DFT results

amorphous indium-zinc oxide (5:1 In:Zn), In atom (bonded to 5 O; to 6 O without the defect; 2.49 Å from the defect) at interstitial H (charge -1; as a hydroxyl; nearest metals Zn at 2.2 Å, In at 2.4 Å, In at 2.5 Å, In at 2.7 Å and In at 3.1 Å)
functional: DFT-r2SCAN
remark: such values missed their lab check, which had only other elements; a learned potential made the glass; the structure isn't a minimum in HSE06; it may ionize in a larger cell; metals trap two of the electrons, and in HSE06 such forms are almost never as stable as charge +1; includes a lasting rearrangement of the glass
quadrupole coupling C_Q of ¹¹⁵In: 141 MHz
field-gradient asymmetry η: 0.87